IrCo2Ni (space group P4/mmm, tetragonal) / r2SCAN meta-GGA / lattice parameter a: 3.592 Å / cell parameter along the c axis: 3.676 Å
cubic Mg2Ge, Ta(Mg), substitution level 1/32 / HSE06 hybrid DFT (remark: doubtful: the moment doesn't fit the electron count, so bands are partly filled on this k-mesh) / calculated E_LUMO − E_HOMO: 0.000 eV / total spin magnetic moment of the cell: 2.25 μB / largest atomic spin magnetic moment: 1.038 μB
WMo2VS8 (space group P3m1, trigonal), Sb(S) (site 4 of 8), substitution level 1/24 / r2SCAN+D3(BJ) / density of electronic states g(E) within roughly 0.4 eV on either side of the Fermi level: 0.170 states/eV per atom / spin polarization around the Fermi energy: -7.87 % / total spin magnetic moment of the cell: 3.577 μB / largest atomic spin magnetic moment: 1.000 μB
chalcopyrite AgAlS2 (space group I-42d), Lu substituting for Ag, 1 in 8 / AM05 (remark: doubtful: it includes the strain energy of another functional's geometry) / substitutional energy: 0.49 eV
Nb6CN2 (space group P312, trigonal) / r2SCAN+rVV10 / density of electronic states g(E) within roughly 0.4 eV on either side of the Fermi level: 0.340 states/eV per atom
PdCo3SiGe3 (space group Cm, monoclinic), Pt(Pd), substitution level 1/4 / r2SCAN meta-GGA / lattice parameter a: 11.69 Å / b-axis lattice constant: 3.597 Å / cell parameter along the c axis: 5.406 Å / average distance from the dopant site to its nearest neighbor: 2.288 Å / ΔV_atom/V_atom: 0.065 %
Mg6YAg4 (space group P-6m2, hexagonal), Au(Mg) (4-fold site), substitution level 1/18 / r2SCAN meta-GGA / substitutional energy: -0.57 eV
ZrTiGe (space group I4/mmm, tetragonal), W(Ti), substitution level 1/10 / MACE-MPA-0 (machine-learned potential) / substitutional energy: 0.50 eV
Sc3RhGaAl2Sn2(010) surface (space group Amm2, orthorhombic), t_film = 12.0 Å / HSE06 hybrid DFT / calculated VBM–CBM gap: 0.00 eV
LaCO(010) surface (space group C2/m, monoclinic), t_film = 7.9 Å / optB88-vdW / calculated minimum vertical band gap: 3.137 eV
Nb2V3Ru3 (space group Cmmm) / r2SCAN meta-GGA (remark: doubtful) / enthalpy of mixing ΔH_mix from the Cmmm end members V5Ru3 and Nb5Ru3: 44.64 meV/atom
NiAgAl3 (space group I4mm, tetragonal) / SG4 / density of electronic states g(E) within roughly 0.4 eV on either side of the Fermi level: 0.424 states/eV per atom